1. Mg4Ag3Au in Im-3m: PBEsol+SOC calculated VBM–CBM gap 0.0 eV
2. AlGa₃P₃N in R3m, rhombohedral: PBEsol calculated VBM–CBM gap 0.0 eV
3. α-Ga2O3 in R-3c, +3% biaxial strain in the (0001) plane: HSE06@PBE calculated VBM–CBM gap 3.8 eV; vs lab value: unstrained Ga2O3 (α, corundum, R-3c): band gap = 5.1 eV
4. K₃NbO₈ in I-42m, tetragonal, biaxial ε_∥ = +3.6%, (100) plane: RPBE calculated VBM–CBM gap 2.9 eV
5. wurtzite AlP in P63mc: GW (G0W0@PBE) calculated VBM–CBM gap 2.8 eV; vs lab value: AlP (phase not stated): band gap = 2.5 eV (indirect, at low temperature)
6. SnO₂ (tin dioxide) in P4₂/nmc, tetragonal: PW91 calculated VBM–CBM gap 1.0 eV; vs lab value: SnO2 (P42/mnm): band gap = 3.5 eV (approximate)
7. wurtzite SiGe in P63mc, +1.5% biaxial strain in the (0001) plane: PBE0 calculated VBM–CBM gap 1.5 eV; vs lab value: Si0.5Ge0.5 (alloy, amorphous): optical gap = 1.43 eV (film, hydrogenated a-Si,Ge:H, about 50 at.% Ge, magnetron sputtered, Tauc plot)
8. rutile-type calcium chloride: HSE06@PBE calculated VBM–CBM gap 7.0 eV; vs lab value: CaCl2 (Pnnm): band gap = 10.5 eV (single crystal, XPS and quantum yield)
9. Ti₃NbCo₈ in R3m, rhombohedral: PBE calculated VBM–CBM gap 0.0 eV
10. Lu₂YAlO₆ in I4/m, tetragonal, with the lattice vectors of Lu₂ScAlO₆: PBE calculated VBM–CBM gap 3.3 eV
11. HfSi₃O₈ in Fmm2, orthorhombic, pressurized to 3 GPa: HSE06@PBE calculated VBM–CBM gap 6.6 eV
12. TaW2Mo3C6 in P3m1: PBEsol calculated VBM–CBM gap 0.0 eV
13. Si5GeN8 in Pm, +3% uniaxial strain along [100], other dimensions held: PW91 calculated VBM–CBM gap 3.7 eV
14. Fe₂PtPd in P4/mmm, tetragonal: r2SCAN calculated VBM–CBM gap 0.0 eV
15. HgGeSb2 in R3m: PBEsol+D3(BJ) calculated VBM–CBM gap 0.0 eV
16. B₂AsSb in R3m, rhombohedral: HSE06@PBE calculated VBM–CBM gap 1.3 eV